At the TASK on r2SCAN geometries level, InSb (F-43m) at a substitutional Be doping level of 9.0×10²⁰ cm⁻³ (In-site dopant fraction x = 6.25%) (periodically arranged neutral impurities, cell dimensions from r2SCAN+rVV10 for the undoped crystal, no spin-orbit interaction) (remark: the same calculation in HSE06 missed its lab check) shows a Burstein–Moss shift of the undoped host at the same hole concentration in the rigid-band approximation of 0.624 eV, an optical effective mass m*_opt (undoped host, rigid bands, same hole concentration) of 0.387 mₑ and an unscreened intraband plasma energy ħω_p of the dopant-free host with the Fermi level rigidly shifted to the same hole density of 1.79 eV.
At the TASK on r2SCAN geometries level, Zn2SnO4 (P4122) with Zr on 6.25% of the Zn sites (1.5×10²¹ cm⁻³) (periodic array of neutral dopants, site beside 6 O, at the undoped r2SCAN lattice, site symmetry 2, no spin-orbit coupling) (remark: the same calculation in HSE06 missed its lab check; another form is close in energy, and other methods may prefer it) shows an increase in the optical gap ΔEg,opt (undoped host, rigid bands, equal electron density) of 1.800 eV, a rigid-band electron optical effective mass of the undoped host at equal carrier density of 0.619 mₑ and a bare plasma frequency ωp of the pristine host under rigid-band n-type doping to the same carrier density of 2.62 eV.
At the LAK on r2SCAN geometries level, F_O-doped rutile-type GeO2 (P42/mnm) at 3.12% O-site occupancy (2.2×10^21 cm^-3) (periodically repeated neutral dopants, lattice constants fixed at the undoped r2SCAN values, no SOC) (remark: the same calculation in HSE06 missed its lab check) shows an increase in the optical gap ΔEg,opt (undoped host, rigid bands, equal electron density) of 1.848 eV, a rigid-band electron optical effective mass of the undoped host at equal carrier density of 0.553 mₑ and a bare plasma frequency ωp of the pristine host under rigid-band n-type doping to the same carrier density of 2.36 eV.
At the HSE06 on r2SCAN geometries level, ZnO:P (P63mc, [P] = 2.6×10²¹ cm⁻³, 6.25% of Zn sites) (neutral-dopant supercell, cell held at the pristine r2SCAN lattice, mirror-only site symmetry, spin-orbit coupling omitted) (remark: this method missed its lab check) shows an increase in the optical gap ΔEg,opt (undoped host, rigid bands, equal electron density) of 1.999 eV, a rigid-band electron optical effective mass of the undoped host at equal carrier density of 0.550 mₑ and a bare plasma frequency ωp of the pristine host under rigid-band n-type doping to the same carrier density of 2.57 eV.
At the LAK on r2SCAN geometries level, 1.56 at.% Mg-substituted Ge (Fd-3m, impurity density 6.8×10²⁰ cm⁻³) (neutral dopants in a periodic supercell, undoped r2SCAN lattice parameters, without SOC, CBM taken at L) (remark: the same calculation in HSE06 missed its lab check; the band is ill-defined at some k-points; the Fermi level is uncertain) shows a blue shift of the absorption edge of 0.625 eV.
At the TASK on r2SCAN geometries level, GaSb (F-43m) at a substitutional Ge doping level of 5.5×10²⁰ cm⁻³ (Sb-site dopant fraction x = 3.12%) (periodically arranged neutral impurities, cell dimensions from r2SCAN+rVV10 for the undoped crystal, no spin-orbit interaction) (remark: the same calculation in HSE06 missed its lab check) shows a blue shift of the absorption edge of 0.471 eV, an optical effective mass of the valence-band holes of 0.308 mₑ and a bare plasma energy of 1.57 eV.
At the r2SCAN meta-GGA level, CdTe (F-43m) with Li on 1.56% of the Cd sites (2.3×10²⁰ cm⁻³) (periodic array of neutral dopants, at the undoped r2SCAN+rVV10 lattice, no spin-orbit coupling) (remark: the same calculation in HSE06 missed its lab check) shows a Burstein–Moss shift of the undoped host at the same hole concentration in the rigid-band approximation of 0.161 eV, an optical effective mass m*_opt (undoped host, rigid bands, same hole concentration) of 0.599 mₑ and an unscreened intraband plasma energy ħω_p of the dopant-free host with the Fermi level rigidly shifted to the same hole density of 0.721 eV.
At the HSE06 on r2SCAN geometries level, GaAlAs2 (P-4m2) with S on 3.12% of the As sites (6.8×10²⁰ cm⁻³) (ordered alloy, periodic array of neutral dopants, at the undoped r2SCAN lattice, no spin-orbit coupling) (remark: this method missed its lab check; the sampled k-points may miss some valleys) shows an optical gap widening in a charged cell of the undoped host with as many extra electrons and a uniform positive background of 0.335 eV, a m*e,opt of the undoped host at matched carrier density with jellium compensation of 0.323 mₑ and a bare free-carrier plasmon energy of the impurity-free host with the same number of added electrons in jellium of 1.71 eV.
According to TASK on r2SCAN geometries, Ge (Fd-3m) with Zn on 1.56% of the Ge sites (6.8×10²⁰ cm⁻³) (periodic array of neutral dopants, at the undoped r2SCAN lattice, no spin-orbit coupling, conduction band edge taken at L) (remark: the same calculation in HSE06 missed its lab check; the Fermi level is uncertain) has a blue shift of the absorption edge of 0.838 eV.
According to LAK on r2SCAN geometries, InSb (F-43m) at a substitutional Sn doping level of 4.5×10²⁰ cm⁻³ (Sb-site dopant fraction x = 3.12%) (periodically arranged neutral impurities, cell dimensions from r2SCAN+rVV10 for the undoped crystal, no spin-orbit interaction) (remark: the same calculation in HSE06 missed its lab check) has a blue shift of the absorption edge of 0.356 eV, an optical effective mass of the valence-band holes of 0.377 mₑ and a bare plasma energy of 1.28 eV.
According to HSE06 on r2SCAN geometries, heavily beryllium-doped GaAlAs2 (P-4m2) with 12.5% gallium-site substitution (1.4×10²¹ cm⁻³) (ordered alloy, periodically repeated neutral dopants, lattice constants fixed at the undoped r2SCAN values, no SOC) (remark: this method missed its lab check) has a blue shift of the absorption edge of 0.415 eV, an optical effective mass of the valence-band holes of 0.497 mₑ and a bare plasma energy of 1.95 eV.
At the HSE06 on r2SCAN geometries level, bulk SnO2 (P42/mnm) in which I substitutes for 3.12 mol% of the O (dopant density 1.7×10²¹ cm⁻³) (neutral-dopant supercell, cell held at the pristine r2SCAN lattice, mirror-only site symmetry, spin-orbit coupling omitted) (remark: this method missed its lab check; the host is distorted throughout the cell; another form is close in energy, and other methods may prefer it) shows an increase in the optical gap ΔEg,opt (undoped host, rigid bands, equal electron density) of 1.856 eV, a rigid-band electron optical effective mass of the undoped host at equal carrier density of 0.430 mₑ and a bare plasma frequency ωp of the pristine host under rigid-band n-type doping to the same carrier density of 2.35 eV.